Crystal; Symmetry; Theory; Result
ZrCuGa2; P4/mmm; r²SCAN; E_f -0.5 eV per atom
BaCaSi; Pnma; HSE; calculated band gap Eg 0.7 eV